Calculated properties

compound; space group; system; measured; functional; remark; surface energy [J/m2]
rock-salt zirconium monocarbide; #225; (001) surface, film thickness 11.7 Å; ZrC (Fm-3m): mean surface energy = 0.9 J/m²; SevenNet-0 (machine-learned potential); -; 1.69
lead zinc sulfide (PbZnS₂); #8; (010) surface, film thickness 3.7 Å; -; DFT-r2SCAN; doubtful: it includes the strain energy of another functional's geometry; 0.10
γ''-Ni3Nb; I4/mmm; (100) surface, 7.3 Å film; -; PET-OMat-S (machine-learned potential); -; 2.50
manganese ruthenium platinum phosphide (Mn₂RuPtP₂); #31; (100) surface, film thickness 5.4 Å; -; DFT-r2SCAN; doubtful: it includes the strain energy of another functional's geometry; 1.56
zinc-blende gallium(III) nitride; #216; (110) surface, film thickness 6.4 Å; -; DFT-PBEsol; doubtful: it includes the strain energy of another functional's geometry; 1.94
TaNiSi2; Pmn21; (100) surface, 6.1 Å film; -; DFT-r2SCAN; doubtful: it includes the strain energy of another functional's geometry; 1.28
barium strontium rhodium germanide (BaSrRh₄Ge₄); #12; (010) surface, film thickness 8.4 Å; -; DFT-PBE; doubtful: it includes the strain energy of another functional's geometry; 1.12
scandium vanadium boride (ScVB₂); #11; (010) surface, film thickness 7.6 Å; -; PET-OMat-S (machine-learned potential); -; 2.49
tetra-auricupride (AuCu); -; (110) surface, film thickness 10.3 Å; -; EAM (force field); -; 1.42
tungsten molybdenum boride (WMoB₂); #119; (100) surface, film thickness 7.8 Å; -; MACE-MPA-0 (machine-learned potential); -; 3.46
antifluorite magnesium stannide; #225; (110) surface, film thickness 7.1 Å; -; DFT (LDA); doubtful: it includes the strain energy of another functional's geometry; 0.76
InGaZnO₄ (IGZO); #160; (112̄0) surface, film thickness 8.3 Å; -; DFT-PBEsol; -; 1.12
V2C; P-3m1; (10-10) surface, 7.5 Å film; -; DFT-PBEsol; -; 3.64
Zn (zinc); #225; (001) surface, film thickness 9.6 Å; Zn (P63/mmc): mean surface energy = 0.83 J/m² (solid-vapor, at the melting point); rSCAN; doubtful: it includes the strain energy of another functional's geometry; 1.03
wurtzite ZnS; P63mc; (10-10) surface, 10.0 Å film; -; PET-OMat-S+D3(BJ) (machine-learned potential); -; 0.63
Fe-Co compound Fe₂Co₅; #12; (100) surface, film thickness 8.1 Å; -; DFT-PBE; doubtful: it includes the strain energy of another functional's geometry; 2.31
CuPt-type InGaP₂; -; (112̄0) surface, film thickness 4.0 Å; -; DFT-PBEsol; -; 0.66
indium gallium aluminum phosphide (InGaAlP₃); #156; (112̄0) surface, film thickness 6.0 Å; -; DFT-PBEsol; doubtful: it includes the strain energy of another functional's geometry; 0.89
rutile germania; #136; (100) surface, film thickness 8.9 Å; -; DFT-PBE; -; 0.82
orthorhombic tungsten diphosphide; -; (010) surface, film thickness 5.5 Å; -; DFT (LDA); -; 1.76
full-Heusler VCo₂Sn; -; (110) surface, film thickness 4.2 Å; -; DFT-PBEsol; -; 1.54
cubic aluminum nitride; #216; (110) surface, film thickness 4.6 Å; -; WC; doubtful: it includes the strain energy of another functional's geometry; 2.56
Ni-Cu compound NiCu; #12; (110) surface, film thickness 9.5 Å; -; DFT-r2SCAN; doubtful: it includes the strain energy of another functional's geometry; 2.23
Pd-Ni-Bi compound PdNiBi₂; #164; (112̄0) surface, film thickness 4.3 Å; -; DFT-PBE; -; 0.50